| formula | system | functional | remark | result |
|---|---|---|---|---|
| amorphous InGaZnO_x (In/Ga/Zn molar ratio 1/2/1) | Ga atom (bonded to 5 O; 3.10 Å from the defect) at interstitial H (charge -1; as H on metal; nearest metals Ga at 1.5 Å, Ga at 2.7 Å, In at 2.8 Å, Ga at 3.0 Å and Ga at 3.0 Å) | LAK on r2SCAN geometries | such values missed their lab check; a learned potential made the glass; usually not the lowest form at this charge; includes a lasting rearrangement of the glass | quadrupole coupling C_Q of ⁷¹Ga -8.7 MHz |
| low-density amorphous InGaZnO₄ (5.53 g/cm³) | Ga atom (bonded to 4 O at 1.83 to 1.86 Å), defect-free, quenched sample 5 | r2SCAN | such values missed their lab check; a learned potential made the glass | quadrupole coupling C_Q of ⁷¹Ga -5.4 MHz; field-gradient asymmetry η 0.16 |
| Ga₂O₃ in the amorphous state | Ga atom (bonded to 5 O at 1.87 to 2.16 Å), defect-free, quenched sample 1 | r2SCAN with semicore states | such values missed their lab check; a learned potential made the glass; the sign means little, as η is near 1 | quadrupole coupling C_Q of ⁷¹Ga 19.0 MHz |
| amorphous In-Ga-Zn oxide (In:Ga:Zn = 1:3:2) | Ga atom (bonded to 4 O; 3.65 Å from the defect) at interstitial H (charge -1; as a hydroxyl; nearest metals Ga at 2.4 Å, Zn at 2.5 Å, Zn at 2.5 Å, Zn at 2.7 Å and Ga at 2.7 Å) | r2SCAN | such values missed their lab check; a learned potential made the glass; metals trap two of the electrons, and in HSE06 such forms are almost never as stable as charge +1; includes a lasting rearrangement of the glass | quadrupole coupling C_Q of ⁷¹Ga 12.9 MHz; field-gradient asymmetry η 0.74 |
| amorphous indium-gallium oxide (1:5 In:Ga) | Ga atom (bonded to 4 O; to 5 O without the defect; 1.97 Å from the defect) at an O vacancy (charge +2; the missing O was bonded to 1 In and 2 Ga; nearest metals Ga at 2.0 Å, In at 2.4 Å, Ga at 2.5 Å, Ga at 3.4 Å and Ga at 3.7 Å) | HSE06 on r2SCAN geometries | such values missed their lab check; a learned potential made the glass; the structure isn't a minimum in HSE06; includes a lasting rearrangement of the glass | quadrupole coupling C_Q of ⁷¹Ga 40.6 MHz |